With PBEsol on r2SCAN geometries, we obtain for Si dissolved in metallic silver [Fm-3m] (remark: the same calculation in r2SCAN missed its lab check on differences between solutes) an equilibrium activation enthalpy of vacancy-assisted diffusion, with its most stable site as the zero of energy of 1.46 eV.

With HSE06, we obtain for As on Si's site next to As on Si's site in diamond cubic Si [Fd-3m] (net spin 0 μB at charge +2 and 1 μB at charge +1) (remark: the pair isn't bound at some charges) a ΔQ (+2/+1) of 1.82 amu^½ Å and a maximum ionic displacement between the +2 and +1 charge states of 0.11 Å.

With LDA on r2SCAN+rVV10 geometries, we obtain for a shorted capacitor of polar (Pca21) Hf0.5Zr0.5O2 (111) between Ru(0001) electrodes (6 cation planes thick, ordered alloy, hcp Ru strained to fit the film, abrupt single-domain model, polarization counted from cubic fluorite, with Hf in place of all the outermost cations at its top interface, at the bottom electrode) (remark: the same calculation in r2SCAN+rVV10 missed its lab check; includes any change in the interface's bonding) an n-type SBH difference between polarization states (away from minus toward the electrode) of -0.20 eV.

With rev-vdW-DF2, we obtain for Pt(111): PtO(acac)* -> PtO* + acac* (acac: acetylacetonate) (remark: this method missed its lab check) an activation energy (Ea) relative to the adsorbed reactant state of 1.21 eV.

Calculations on the H(i)–Cu(Ga) pair in gallium monoarsenide (charge -1, atom: As with 1 Cu at 2.32 Å and 3 Ga at 2.42 Å, 2.3 Å from the defect) with HSE06 ΔSCF on r2SCAN geometries (remark: such values missed their lab check; one k-point can split like atoms by about 0.3 eV) yield a ΔBE(As 3d) vs. defect-free bulk of -0.70 eV.

With optB86b-vdW, we obtain for a parallel bilayer of H-WTe2 on ZrS2 in AbC AbA stacking (sites lettered from the bottom, anions in capitals, strained to a common lattice) (remark: not checked against measurements; rough, as the gap is nearly or fully closed) an electrostatic potential step Δφ across the slab (vacuum above minus below) of 635.0 mV, an interlayer shear frequency ωS in the rigid-layer model of 19.3 cm^-1 and a wavenumber of the rigid-layer breathing mode of 33.2 cm^-1.

Calculations on a single Co adatom on Rh(111) under 1.5% of biaxial compression with transition-state theory on r2SCAN+rVV10 with PBEsol's prefactor (remark: not checked against measurements; the slab's magnetism may be an artefact) yield a site-to-site jump frequency per path along the easiest direction at 25 °C of 2.6e+10 s⁻¹ and a site-to-site jump frequency per path along the easiest direction at 100 °C of 6.6e+10 s⁻¹.

Calculations on the reaction Si-O + HBr → Si-Br + H-O of one molecule with one Si-O bond in BPSG (Si28B6P4O75 model, Si:B:P = 14:3:2) (r(Si–O) = 1.62 Å, θ(Si–O–B) = 123°, one bond selected for low ETS, attacked Si CN = 4 (O), leaving O CN = 1 (B) + 1 (Si)) with PBE0-D3(BJ) on r2SCAN+rVV10 geometries (remark: the same calculation in r2SCAN+rVV10 missed its lab check on reaction energies; the glass is a bond-switching model; other bonds change too) yield an energy of the product minus that of the free molecule plus the empty glass of 0.50 eV.

Calculations on a Cl atom (in Cl2HSi; bonded to Si) of reacted SiHCl3 (split into Cl2HSi (on Al) and Cl (on Al)) on bare Al(111) (coverage 0.91 per nm²) with r2SCAN on r2SCAN+rVV10 geometries (remark: other products may be lower) yield a Bader effective charge of chlorine in the ground state of -0.76 e, a Bader atomic charge q(Cl) in the core-hole final state, hole charge counted of -0.07 e and a number of electrons gained by the adsorbate on core-hole formation from Bader analysis, which overestimates the charge transfer of 0.49.

Calculations on In2O3 (Ia-3) with Br on 4.17% of the O sites (1.9×10²¹ cm⁻³) (periodic array of neutral dopants, at the undoped r2SCAN lattice, no spin-orbit coupling) with HSE06 on r2SCAN geometries (remark: not checked against measurements) yield a folding-corrected band slope dE/dk at the Fermi surface relative to the undoped band's of 1.02, a spectral weight retained by the unfolded band at EF of 94 %, a proportion of the band's wavefunction weight on Br sites at E = EF of 2.3 % and a wavefunction weight of the undoped band on the replaced atom at kF of 2.0 %.

With PBEsol, we obtain for a 3-atom Co cluster on bare monoclinic WO3(001) (lowest form found, unreacted with the surface) (remark: the same calculation in r2SCAN+rVV10 missed its lab check; may include a change of the surface itself; an atom lies within the surface) an island binding energy per atom with respect to well-separated adatoms (> 0 if bound) of -0.28 eV and a detachment energy of one atom to an isolated adatom of -0.71 eV.

Calculations on an O atom (bonded to 3 In and 1 Ga; 2.90 Å from the defect) (the lower in shift of 2 such) at an O vacancy (charge 0; the missing O was bonded to 3 In and 1 Ga; nearest metals Ga at 1.6 Å, In at 2.0 Å, In at 2.3 Å, In at 2.7 Å and Ga at 3.4 Å) in amorphous In-Ga oxide (In:Ga = 3:1) with r2SCAN (remark: not checked against measurements; a learned potential made the glass; it may ionize in a larger cell; with the core hole its sign may differ) yield an initial-state ΔBE(O 1s) vs. the O mean in the defect-free film of -0.17 eV and an initial-state contribution to the O 1s binding energy shift, referenced to the same atom with no defect present of 0.08 eV.

Calculations on NH2 adsorbed on fluorinated hexagonal La2O3(0001), with 15.0 F per nm² (coverage 0.83 per nm², intact) with r2SCAN+rVV10 (remark: one of several forms of this termination; the surface is metastable, as it has a lower form) yield a net atoms-in-molecules (Bader) charge on the adsorbate of 0.06 e, a change in vacuum level on adsorption of -0.81 eV and a magnitude of the net Hirshfeld spin moment on the adsorbate of 0.95 μB.

With dielectric-dependent r2SCAN hybrid on r2SCAN geometries, we obtain for cadmium on the aluminum sublattice at a threading edge dislocation with b = 1/3⟨11-20⟩ in aluminium nitride [P6_3mc] (Burgers vector 1/3⟨11-20⟩, line along [0001], glide plane (1-100), core structure: 4 ring, one defect per 10.0 Å of line) (remark: the same calculation in r2SCAN missed its lab check in Si; the clean core has a lower form, which was corrected for) a defect–dislocation binding energy for q = -1, positive for attraction of 2.45 eV.

With r2SCAN+rVV10, we obtain for a shorted capacitor of polar (Pca21) Hf0.5Zr0.5O2 (001) between Ti-ended TiN(111) electrodes (8 cation planes thick, ordered alloy, rock-salt TiN strained to fit the film, abrupt single-domain model, polarization counted from cubic fluorite, polarized from bottom to top, with one O vacancy between cation planes 2 and 3 from the bottom, on a site that is fourfold in the bulk, one per 79 Å², neutral cell) (remark: not checked against measurements; the film became distorted at an interface) a distance from the removed atom's site to the nearest zirconium after ionic relaxation of 2.09 Å, a distance from the removed atom's site to the nearest oxygen after ionic relaxation of 2.46 Å and a distance from the removed atom's site to the nearest hafnium after ionic relaxation of 2.22 Å.

Calculations on Ga(Li) in ferroelectric lithium metaniobate with DD-RSH-CAM yield a (+1/+2) CTL below the CBM of 1.01 eV.

With LDA + Kubo-Greenwood on PBEsol geometries, we obtain for non-crystalline Ti36Al24O40 (rapidly cooled from the melt, vibrations excluded) (remark: the same calculation in r2SCAN missed its lab check on glasses; the true value may be far higher, owing to localization; its elements have begun to separate, so it may depend on the cell's size; not fully relaxed; a learned potential made the glass) a residual resistivity of 376 uOhm cm.

Calculations on an F atom (bonded to Mo; F-Mo 1.80 Å; one of 2 alike) of intact adsorbed MoF6 on fluorine-terminated m-HfO2(001) with a bridging F density of 7.6 nm⁻² (coverage = 0.95/nm2) with PBEsol ΔSCF on r2SCAN+rVV10 geometries (remark: not checked against measurements; one of several forms of this termination; the surface is metastable, as it has a lower form; partly dissociated, with a bond stretched by over 18%; at best metastable, as a reacted form is lower; less sure, as electrons probably drifted into a level that the hole pulls down) yield a ΔBE(F 1s) vs. F bonded to Mo in MoF6(g) of -1.26 eV.

Calculations on B on Si's site next to B on Si's site in 3C-SiC [F-43m] (3C polytype, charge -1, Cs symmetry, local vibrational mode: the 2nd highest of 4, mostly of atoms other than the defect's B and B, in a phonon gap) with r2SCAN (remark: its lab check passed, but had no case like this) yield a harmonic frequency of 711 cm^-1, a harmonic vibrational wavenumber after ¹¹B → ¹⁰B substitution at both B sites of the defect of 713 cm^-1 and a harmonic frequency with ¹³C replacing one ¹²C atom 1.67 Å from the defect's B of 694 cm^-1.

Calculations on S on Ge's site next to a vacancy of Ge in diamond-cubic Ge [Fd-3m] (at the measured lattice, charge -2, C3v symmetry) with PBEsol yield a mean S–Ge distance over 3 neighbors of the defect S atom in a 64-site cell with one k-point of 2.428 Å.

Calculations on gaseous LaCp2(SiH3) (name: bis(cyclopentadienyl)(silyl)lanthanum) with binary-encounter-Bethe (BEB) theory on Hartree-Fock orbitals with an ωB97M-V threshold (remark: not checked against measurements) yield a total electron ionization (EI) cross-section maximum of 32.1 Å² and a peak position of the electron-impact ionization cross section of 67 eV.

With B2GP-PLYP-D3(BJ)//ωB97X-D3(BJ), we obtain for the gas-phase dissociative electron attachment e⁻ + Ta(CH2SiMe3)Cl4 → TaCl4⁻ + CH2SiMe3 (remark: not checked against measurements; a ground state's spin is unsure) an Eth (thermochemical, 0 K) of 1.02 eV.

Calculations on the gas-phase protolysis SiHCl2OH + H2O → SiHCl(OH)2 + HCl with ωB97X-D3(BJ) yield a length of the newly formed Si–O bond in the first product of 1.63 Å, a Mayer's bond order for the new silicon-oxygen bond in the first-listed product of 1.24, a Hirshfeld atomic charge of silicon in product 1 of 0.47 e, a H-Cl distance (new bond, second product) of 1.28 Å and a BO_Mayer(H–Cl) of the new bond in product 2 of 0.99.

With r2SCAN, we obtain for a Zn atom (bonded to 4 O; 3.99 Å from the defect) at an O vacancy with one H 3.4 Å away (charge -1; as H on metal; the missing O was bonded to 3 In and 1 Zn; the metals nearest to the vacant site are Zn at 1.6 Å, In at 1.9 Å, In at 1.9 Å, In at 2.8 Å and In at 3.4 Å) in amorphous In-Zn oxide (In:Zn = 1:1) (remark: such values missed their lab check; a learned potential made the glass; it may ionize in a larger cell; metals trap two of the electrons, and in HSE06 such forms are almost never as stable as charge +1; the sign means little, as η is near 1) a ⁶⁷Zn quadrupolar coupling constant C_Q of 15.9 MHz and an EFG tensor asymmetry of 0.91.

Calculations on MnP-type NiSi with W substituted on Ni sites at the (101) twin boundary (segregation site: most open Ni, boundary area per solute atom = 1.01 nm²) with r2SCAN (remark: not checked against measurements) yield an E_seg relative to a substitutional site in bulk NiSi (negative if bound) of -0.21 eV.

With r2SCAN, we obtain for an O atom (bonded to 2 Ga and 2 Zn; 3.70 Å from the defect) at an O vacancy holding one H (charge -1; as H on metal; the missing O was bonded to 2 Ga and 1 Zn; nearest metals Ga at 1.6 Å, Zn at 1.8 Å, Ga at 3.1 Å, Zn at 3.4 Å and Ga at 3.5 Å) in non-crystalline Ga-Zn oxide of metal composition Ga:Zn = 2:1 (remark: such values missed their lab check; a learned potential made the glass; metals trap two of the electrons) an oxygen-17 quadrupolar coupling C_Q of -2.53 MHz and an EFG tensor asymmetry of 0.82.

Calculations on the reaction N-H* + WF6 → N-WF5* + HF (first ligand exchange) on TiN(111), with a full layer of NH in the places of the next N (0.93 nm² cell) with r2SCAN+rVV10 (remark: not checked against measurements) yield an adsorption energy before reaction, E(adsorbed) − E(separated) of -1.23 eV, a reaction energy ΔE, separated reactants → separated products of 0.82 eV and a reaction energy ΔE, separated reactants → separated products, at the most favorable site found of -0.74 eV.

With r2SCAN+rVV10//rev-vdW-DF2, we obtain for adsorbed HCHO on Ru(0001) with preadsorbed CH3 at 5.9 per nm² (slab cell with a surface area of 1.02 nm²) (remark: the same calculation in rev-vdW-DF2 missed its lab check on clean surfaces) an adsorption energy E_ads (negative = bound) of -1.29 eV and an E_ads − E_ads(clean surface), positive if weaker of 0.32 eV.

Calculations on the reaction CHOH* → CH* + OH* on Si/Ti-terminated C54-TiSi2(131) (axes a < b < c) with r2SCAN+rVV10//rev-vdW-DF2 (remark: the same calculation in rev-vdW-DF2 missed its lab check) yield an activation energy (Ea) relative to the adsorbed reactant state of 0.25 eV.

With optB86b-vdW, we obtain for a bilayer of GaSe-type Ga2SSe (S-Ga-Ga-Se from the bottom) on GaSe in AbbA CbbC stacking (registry given bottom first, anions in caps, strained to a shared lattice constant a) (remark: not checked against measurements) a theoretical electronic band gap of 1.44 eV.

With r2SCAN, we obtain for V at the coincidence interface of Cu(111) with Ti-terminated TiN(111) (one solute atom per 0.66 nm², matched at 4:3 surface cells, rotated by 30°, TiN strained by -2.4% and -2.4%) (remark: not checked against measurements; an idealized interface, with no sites tried inside the TiN; the conductor would break within itself first) a free-surface segregation energy of a substitutional solute in copper, segregated to the Cu fracture surface (negative if bound) of 0.00 eV.

With r2SCAN, we obtain for a suspended (111)-oriented film, 0.76 nm in thickness, of cobalt monosilicide [P2_13] (top surface Co-terminated (cut 0.71 Å above the next Si layer), bottom surface different, 12 atomic layers, ordered O coverage of 3 nm⁻² on top only, 300 K, I ∥ [10-1]) (remark: not checked against measurements; magnetic here, unlike the bulk, perhaps spuriously; functionals differ widely on its moments; very sensitive to the Fermi level) a ballistic conductance divided by width (Gb/W) of 0.944 G₀/nm, a ballistic conductance per unit area of 0.0963 ×10¹⁵ S/m², an area-normalized ballistic conductance relative to bulk of 1.46, a conductivity ratio σ/σ_bulk assuming equal, constant relaxation times of 1.69, a G↑/(G↑ + G↓) in the ballistic limit (↑ = majority spin) of 98 % and a G_bal/G_bal,clean along the same crystal direction of 0.526.